Simulation summary

Within r²SCAN-D4//ωB97X-D3(BJ), the gas-phase dissociative ionization e⁻ + SnCl3(NEt2) → SnCl3⁺ + NEt2 + 2 e⁻ (remark: not checked against measurements) is found to have a 0 K thermochemical limit for the reaction of 10.99 eV.
Within HSE06, a Si atom (bonded to 4 O at 1.60 to 1.64 Å; 4.0 Å from the defect's centre; 1.4 Å into the amorphous SiO2 from the Si/SiO2 interface at the channel's upper face) at a Si dangling bond (backed by three Si, a centre of the Pb family) (charge 0; spin moment 1 μB; 0.9 Å into the Si from the Si/SiO2 interface at the channel's upper face) in a stack of HfO2/SiO2/Si(110) (remark: one small model of the interface) is found to have an IAO atomic charge of silicon in the electronic ground state of 1.79 e.
Within RPBE//r²SCAN+rVV10, the etch step (*O)2SiF2 + HCl(g) + H2O(g) → (*O)SiClF2 + *OH + H2O(g) (HCl breaking the Si-O back bond, with H2O as the proton's relay; once the site has reacted with 1 HF) on α-cristobalite SiO2(101) with 4.9 single silanols per nm² (1.63 nm² cell) (remark: not checked against measurements) is found to have a ΔE_rxn (separated reactants → separated products) of 0.71 eV, a ΔE_rxn (separated reactants → separated products, most favourable site found) of 0.25 eV and a reaction energy from the separated reactants to the adsorbed products, before desorption of 0.37 eV.
a stack of MoSe2, WSe2 and WSe2 (bottom to top) in AbA CaC BcB stacking (atomic planes listed from the bottom, A/B/C for anions, layers strained to share one in-plane unit cell) was studied in r²SCAN+rVV10 (remark: not checked against measurements), where its VBM at Γ relative to the vacuum level above equals -5.094 eV, its VBM weight on layer 1 from the bottom equals 18 %, its VBM weight on layer 2 from the bottom equals 62 %, its VBM weight on layer 3 from the bottom equals 20 %, its conduction band edge at K with respect to the vacuum level above the slab equals -3.876 eV and its layer 1 character of the conduction-band minimum (bottom layer = 1) equals 100 %.
Within LAK on r²SCAN geometries, an O atom (of a hydroxyl; neighbours Zn at 2.06 Å (which has 4 O), In at 2.30 Å (6 O), In at 2.37 Å (6 O); H at 0.970 Å; 0.97 Å from the defect) at interstitial H (charge -1; as a hydroxyl; nearest metals Zn at 2.7 Å, In at 2.7 Å, In at 2.8 Å, Zn at 2.8 Å and In at 3.0 Å) in a-InZnO (In:Zn = 1:1) (remark: such values missed their lab check; a learned potential made the glass; it may ionize in a larger cell; metals trap two of the electrons, and in HSE06 such forms are almost never as stable as charge +1; includes a lasting rearrangement of the glass) is found to have a C_Q(¹⁷O) of -6.77 MHz and a quadrupole asymmetry parameter η of 0.17.
Hf0.5Zr0.5O2 + 12.5 at.% La + 12.5 at.% Nb (cation basis), orthorhombic Pbca, antipolar (σ = 0, single SQS configuration, Hf12Zr12La4Nb4O64) was studied in r²SCAN+rVV10 (remark: not checked against measurements), where its minimum pseudocubic lattice parameter equals 5.079 Å, its pseudocubic lattice parameter bpc, with apc ≤ bpc ≤ cpc equals 5.132 Å and its maximum pseudocubic lattice parameter equals 5.280 Å.
an interstitial oxygen impurity at the Σ3 (111)[1-10] symmetric tilt grain boundary in body-centered cubic molybdenum (1 O atom per 0.17 nm² of GB, loaded normal to the GB at 0 K, lateral dimensions fixed, 30-site bicrystal, minimum width 4.5 Å, GB spacing 14 Å, strain relative to the clean bicrystal length, tension positive) was studied in RPBE, where its normal stress at 0% strain equals -5.8 GPa, its normal stress at 3% strain equals 4.8 GPa, its normal stress at 6% strain equals 12.7 GPa, its normal stress at 9% strain equals 16.7 GPa and its normal stress at 9.75% strain equals 17.5 GPa.
Within scalar-relativistic Hartree-Fock, an isolated pair of neutral F and Y atoms (lowest electronic state found, relative to the separate atoms) (remark: not checked against measurements) is found to have a pair interaction energy at an interatomic distance of 1 Å of 49.44 eV, a pair interaction energy at an interatomic distance of 1.1 Å of 29.48 eV, a pair interaction energy at an interatomic distance of 1.2 Å of 16.91 eV, a pair interaction energy at an interatomic distance of 1.3 Å of 8.648 eV, a pair interaction energy at an interatomic distance of 1.4 Å of 3.122 eV and a pair interaction energy at an interatomic distance of 1.5 Å of -0.516 eV.
polar orthorhombic (Pca21) HfO2 with La on 6.25% of the cation sites and F on 3.12% of the anion sites (stress-free, one quasi-random Hf30La2O62F2 cell) was studied in r²SCAN+rVV10, where its density equals 10.176 g/cm^3 and its effective infrared-active mode frequency equals 297 cm-1.
the gas-phase reaction NbO(OtBu)3 → NbO(OtBu)2 + OtBu was studied in PBE0-D3(BJ), where its interatomic distance from niobium to the oxygen atom of the leaving ligand in the reactant equals 1.889 Å, its summed Wiberg-Mayer bond order to the departing ligand equals 0.93, its k_rel (relaxed force constant) of the bond undergoing dissociation equals 374 N/m, its q_Bader(leaving ligand) in the reactant equals -0.58 e and its vertical electronic dissociation energy (unrelaxed fragments) equals 479 kJ/mol.
Within PBEsol ΔSCF on r²SCAN+rVV10 geometries, a C atom (in C2H7AlN; bonded to 2 H, C and Al) of the adsorbed product of the step N-AlEt2* + NH3 → N-AlEt(NH2)* + C2H6 (earlier: AlEt3 monomer binds at N-H and loses Et as C2H6) on (0001) face of beta-Si3N4 bearing 6.0 NH2 and 6.0 NH species per square nanometre (θ = 0.67 nm⁻²) (remark: its lab check passed, but had no case like this; the product may have lower forms) is found to have a C 1s core-electron binding energy (CEBE) from the adsorbate-free substrate's vacuum level on a scale anchored to one measured line of 287.55 eV.
Within RPBE at r²SCAN's lattice, the (F_i + Pt_Si) complex in Si-I (charge -1, C1 but nearly Cs symmetry, local vibrational mode: the only one found about its light atoms, mainly a stretch of Si-F) (remark: further local modes may be missing) is found to have an ω_harm (64-site cell, 1 k-point) of 706 cm-1.